First-principles data

CuNi(SO4)2 (P21/c) | r2SCAN+U | electron density of states mass: 13 m_e | effective density of conduction states at 300 K: 1.1e+21 per cm³ | distance to the next conduction band of its spin: 2.31 eV | hole mass: 3.9 m_e | hole density of states mass: 6.3 m_e | effective density of valence states at 300 K: 3.9e+20 per cm³
K₃NiNp₂O₉ (P3m1, No. 156) | r2SCAN+U | mean Bader basin volume (K): 16.9 Å³ | mean Bader basin volume (Ni): 9.2 Å³ | mean Bader basin volume (Np): 13.5 Å³ | mean Bader basin volume (O): 13.8 Å³
Y₂Rh₁₂Sb₇ (P3̄, No. 147) | r2SCAN | volume: 18 Å³/atom
Rh2O3(II)-type Fe2O3 (Pbcn) | r2SCAN+U | mean Bader basin volume (Fe): 7.7 Å³ | mean Bader basin volume (O): 11.3 Å³